Simulation summary

formula & space group & case & functional & result \\
\hline
BaAu3Cu2 & P6/mmm, #191 & - & LDA & heat of formation -0.3 eV per atom \\
C20H16Br4FeS8Se8 & P-1, #2 & under uniaxial strain of +1% in the [010] direction & r2SCAN+D3(BJ) & volume per atom 16 Å^3/atom \\